Computed values

With r²SCAN, we obtain for ordered Ba0.5Sr0.5Ag4Zn in P-6m2 an average volume per atom of 21.6 Å3/atom.
Calculations on Mo substituting for Cu in SrCuO2 in Cmcm (1 in 8) with r²SCAN (remark: doubtful: the run may have ended in a false, metastable or unconverged electronic or spin state) yield a spin polarization P close to the Fermi level of -11.20 % and a total magnetic moment per cell of 1.499 Bohr magnetons.